With HSE06 on r2SCAN geometries, we obtain for an O atom (of a hydroxyl; neighbours Zn at 2.12 Å (which has 4 O), In at 2.25 Å (5 O), In at 2.40 Å (6 O); H at 0.970 Å; 0.97 Å from the defect) at interstitial H (charge +1; as a hydroxyl; nearest metals In at 2.8 Å, Zn at 2.9 Å, In at 3.0 Å, Zn at 3.0 Å and In at 3.1 Å) in reduced-density amorphous InGaZnO4 (ρ = 5.24 g cm⁻³) (remark: such values missed their lab check; a learned potential made the glass; includes a lasting rearrangement of the glass) a C_Q(¹⁷O) of -6.25 MHz and an asymmetry ηQ of the quadrupole coupling tensor of 0.09.